Simulation summary

DFT-r2SCAN gives ScGe (Pnma) a resistivity × MFP, worst axis of 53.6 ×10⁻¹⁶ Ω m².
DFT-r2SCAN gives HfZrCu (Cmcm) a resistivity × MFP, worst axis of 25.4 ×10⁻¹⁶ Ω m².
DFT-r2SCAN predicts that Ba<sub>3</sub>BiSb<sub>2</sub>O<sub>9</sub> (#164) has a resistivity × MFP, worst axis of 71.2 ×10⁻¹⁶ Ω m².
DFT-r2SCAN predicts that AuTi<sub>3</sub>S<sub>6</sub> (#148) has a resistivity × MFP, worst axis of 80.3 ×10⁻¹⁶ Ω m².
DFT-r2SCAN gives WRuB (#12) a resistivity × MFP, worst axis of 12.7 ×10⁻¹⁶ Ω m².
DFT-r2SCAN gives SrCo<sub>2</sub>Ga<sub>9</sub> (#191) a resistivity × MFP, worst axis of 37.8 ×10⁻¹⁶ Ω m².
DFT-r2SCAN gives Sc<sub>3</sub>IrPd<sub>2</sub>Sn<sub>3</sub> (#189) a resistivity × MFP, worst axis of 89.2 ×10⁻¹⁶ Ω m².
DFT-r2SCAN gives ErCoGa (#62) a resistivity × MFP, worst axis of 38.5 ×10⁻¹⁶ Ω m².
DFT-r2SCAN predicts that Sc4GaGeN (Cmcm) has a resistivity × MFP, worst axis of 156 ×10⁻¹⁶ Ω m².
DFT-r2SCAN predicts that Y<sub>6</sub>GeAs<sub>2</sub>S<sub>3</sub> (#12) has a resistivity × MFP, worst axis of 24.0 ×10⁻¹⁶ Ω m².
DFT-r2SCAN gives Zr<sub>5</sub>Sn<sub>4</sub> (#193) a resistivity × MFP, worst axis of 31.9 ×10⁻¹⁶ Ω m².
r2SCAN+rVV10 predicts that NbPt<sub>2</sub>Se<sub>3</sub> (#11) has a resistivity × MFP, worst axis of 130 ×10⁻¹⁶ Ω m².
DFT-r2SCAN gives La<sub>2</sub>Ni<sub>4</sub>GeP<sub>3</sub> (#99) a resistivity × MFP, worst axis of 15.1 ×10⁻¹⁶ Ω m².
DFT-r2SCAN predicts that Hf<sub>2</sub>TiRh (#123) has a resistivity × MFP, worst axis of 21.7 ×10⁻¹⁶ Ω m².
DFT-r2SCAN gives MnPdAl<sub>2</sub> (#123) a resistivity × MFP, worst axis of 10.7 ×10⁻¹⁶ Ω m² and a current spin polarization of 40 %.
DFT-r2SCAN gives RhPt<sub>9</sub>Sn<sub>2</sub> (#123) a resistivity × MFP, worst axis of 21.1 ×10⁻¹⁶ Ω m² and a current spin polarization of 13 %.
DFT-r2SCAN predicts that Ba<sub>2</sub>PdCu<sub>2</sub> (#12) has a resistivity × MFP, worst axis of 38.2 ×10⁻¹⁶ Ω m².
DFT-r2SCAN gives Mn<sub>3</sub>Rh<sub>4</sub>Ge (#139) a resistivity × MFP, worst axis of 16.4 ×10⁻¹⁶ Ω m² and a current spin polarization of 29 %.
DFT-r2SCAN gives MgPd2Ga2 (C2/c) a resistivity × MFP, worst axis of 21.5 ×10⁻¹⁶ Ω m².
DFT-r2SCAN gives La<sub>5</sub>PtAg<sub>2</sub> (#55) a resistivity × MFP, worst axis of 44.5 ×10⁻¹⁶ Ω m².
DFT-r2SCAN gives Ca<sub>2</sub>HfTiP<sub>4</sub> (#10) a resistivity × MFP, worst axis of 73.1 ×10⁻¹⁶ Ω m².
DFT-r2SCAN gives BaNi9P5 (P63/mmc) a resistivity × MFP, worst axis of 35.5 ×10⁻¹⁶ Ω m².
DFT-r2SCAN predicts that Cu<sub>13</sub>Zn<sub>3</sub> (#187) has a resistivity × MFP, worst axis of 8.86 ×10⁻¹⁶ Ω m².
DFT-r2SCAN gives Ca2CuAu3Al4 (P-4m2) a resistivity × MFP, worst axis of 39.2 ×10⁻¹⁶ Ω m².